Calculated properties

monoclinic Ti3AlN (C2/m, monoclinic) was studied in r2SCAN, where its unsigned quadrupole coupling constant (QCC) of N equals 0.147 MHz and its highest N NQR frequency equals 0.145 MHz.
monoclinic Sr2Bi2O2Se3 (C2/m, monoclinic) was studied in r2SCAN, where its unsigned quadrupole coupling constant (QCC) of Bi equals 355 MHz, its highest Bi NQR frequency equals 59.1 MHz, its electric field gradient V_zz at O equals 8.45 ×10²¹ V/m², its η_Q(O) equals 0.00, its unsigned quadrupole coupling constant (QCC) of O equals 5.23 MHz and its highest O NQR frequency equals 1.57 MHz.
Within r2SCAN, Ca6Al2O (C2/m) is found to have an unsigned quadrupole coupling constant (QCC) of O of 0.542 MHz and a highest O NQR frequency of 0.162 MHz.
Within r2SCAN, tetragonal LaMnRuGe2 (I-4m2, tetragonal) is found to have an unsigned quadrupole coupling constant (QCC) of Mn of 13.5 MHz, a highest Mn NQR frequency of 4.05 MHz, an electric field gradient V_zz at Ru of -1.36 ×10²¹ V/m², a η_Q(Ru) of 0.00, an unsigned quadrupole coupling constant (QCC) of Ru of 15.1 MHz and a highest Ru NQR frequency of 4.54 MHz.